We ran r²SCAN+rVV10 on the (100) surface of GeS2 [Ibam] and found that its γ_surf is 0.1 J/m2.

When the (20-1) surface plane of Tb3Rh7Si4 [C2/m, monoclinic] is calculated with r2SCAN, the γ_surf is 1.7 J/m2.

We ran r2SCAN on the (211) surface plane of Pt7Cu [Fm-3m, cubic] and found that its γ_surf is 2.0 J/m2.

We ran r2SCAN on the (11-20) surface plane of Zr5Sn4 [P6_3/mcm, hexagonal] and found that its γ_surf is 1.5 J/m2.

We ran r2SCAN on the (10-11) surface plane of NiAuSn [P6_3/mmc, hexagonal] (nonmagnetic calculation) (remark: perhaps lowered by a distortion) and found that its γ_surf is 0.0 J/m2.

When the (01-12) surface plane of Fe5Si [P-3m1, trigonal] is calculated with r2SCAN, the γ_surf is 2.3 J/m2.

We ran r2SCAN on the (001) surface plane of Li2HgSnTe4 [I-42m, tetragonal] and found that its γ_surf is 0.3 J/m2.

When the (01-12) surface plane of ThB2C [R-3m, rhombohedral] is calculated with r2SCAN, the γ_surf is 1.7 J/m2.

We ran r²SCAN+rVV10 on the (10-11) surface plane of CdGa4Sb4Se [R3m, rhombohedral] and found that its γ_surf is 0.8 J/m2.

When the (010) surface plane of InAsS3 [Cm, monoclinic] is calculated with r²SCAN+rVV10, the γ_surf is 0.5 J/m2.

When the (11-20) surface plane of NaAlPH [P6_3mc, hexagonal] is calculated with r2SCAN, the γ_surf is 0.8 J/m2.

When the (0001) surface of LiTaO2 [P63/mmc] is calculated with r2SCAN, the γ_surf is 1.1 J/m2.

When the (110) surface plane of magnesium metaborate [C2/c, monoclinic] is calculated with r2SCAN, the γ_surf is 0.7 J/m2.

We ran r2SCAN on the (110) surface plane of Li2AgF6 [P4_2/mnm, tetragonal] and found that its γ_surf is 0.4 J/m2.

When the (001) surface plane of ZrMo3B2C2 [Amm2, orthorhombic] is calculated with r2SCAN, the γ_surf is 2.2 J/m2.

When the (211) surface plane of Zr6Pd7Al16 [Fm-3m, cubic] is calculated with r2SCAN, the γ_surf is 1.9 J/m2.

We ran r2SCAN on the (31-1) surface plane of V7W2Mo2 [C2/m, monoclinic] and found that its γ_surf is 3.1 J/m2.

When the (010) surface of Mn2Pd3Sn [C2/m] is calculated with r2SCAN, the γ_surf is 1.3 J/m2.

We ran r2SCAN on the (120) surface plane of ZrCrMn [Pm, monoclinic] and found that its γ_surf is 2.1 J/m2.

When the (01-13) surface plane of Ta3Mn7FeAl [P3m1, trigonal] is calculated with r2SCAN, the γ_surf is 2.2 J/m2.

We ran r2SCAN on the (001) surface plane of Mn2Rh [Cmcm, orthorhombic] and found that its γ_surf is 2.0 J/m2.

We ran r2SCAN on the (001) surface plane of barium calcium tungsten oxide [I4/m, tetragonal] and found that its γ_surf is 1.1 J/m2.

When the (102) surface of AgHg2GaTe4 [I-42m] is calculated with r²SCAN+rVV10, the γ_surf is 0.3 J/m2.

We ran LDA on the (110) surface plane of AuGa [Pnma, orthorhombic] and found that its γ_surf is 1.1 J/m2.